an O vacancy with added F near the interface of Al2O3 on Al0.25Ga0.75N(0001), 0.8 Å into the amorphous Al2O3 from interface 1, the Ga face, (0001), of Al0.25Ga0.75N against Al2O3 / DFT (r2SCAN) (remark: one site in one model; not checked against measurements) / binding energy (positive if bound) relative to interstitial F 5.2 Å into the amorphous Al2O3 (Fermi level at the CBM of Al0.25Ga0.75N) 0.02 eV
vacant O site with fluorine introduced, located close to where amorphous Al2O3 meets the (001) face of bixbyite In2O3, 1.2 Å into the amorphous Al2O3 from interface 1 / hybrid DFT (HSE06) (remark: one site in one model; a lower structure may be missing; not checked against measurements) / binding energy (positive if bound) relative to interstitial F 5.2 Å into the amorphous Al2O3 (Fermi level at the VBM of bixbyite In2O3) 0.60 eV / binding energy (positive if bound) relative to interstitial F 5.2 Å into the amorphous Al2O3 (Fermi level at mid-gap of bixbyite In2O3) 1.95 eV / binding energy (positive if bound) relative to interstitial F 5.2 Å into the amorphous Al2O3 (Fermi level at the CBM of bixbyite In2O3) 1.95 eV